First-principles data

MgB2ZrO6 (R-3) by GW (G₀W₀@PBEsol) -> calculated band gap 6.79 eV
CsLiZnF$_{4}$ (P4/mmm), at 8 GPa by DFT (PBEsol) -> electron effective mass 0.53 electron masses
CoAl$_{3}$ (Pm-3m), ε_[111] = +3%, uniaxial by DFT (PBEsol) -> volume 13.5 Å³ per atom
ordered Sn$_{0.5}$Ge$_{0.5}$S$_{0.25}$Se$_{0.75}$ (Pm), -1.5% (001) biaxial strain by rVV10 -> hole mass (harmonic mean over directions) 0.543 m_e, energy relative to the unstrained cell 3.081 meV/atom, mean in-plane stress, positive in tension -1.297 GPa
GaLuO$_{3}$ (Imm2) by r2SCAN meta-GGA (remark: doubtful) -> hole mass (harmonic mean over directions) 1.003 m_e
Sr4P2O (I4/mmm), on the lattice of Sr4As2O by HSE06@PBE -> calculated band gap 2.14 eV
Sr2HfTiO6 (Pmm2), +1.5% shear strain between [010] and [100] by DFT (PBEsol) -> mean distance to the nearest neighbour 2.087 Å, shortest distance from O to its first shell of neighbours 1.838 Å, longest distance from O to its first shell of neighbours 2.064 Å
Cd$_{3}$SSe$_{2}$ (Cm) by Stillinger-Weber (force field) -> volume 26.7 Å³ per atom